Simulation summary

| Formula | Symmetry | Theory | Remark | Theoretical Eg [eV] |
|---|---|---|---|---|
| Sr3Sm2PuN6 | C2/m | r²SCAN | 4f levels left out | 0.45 |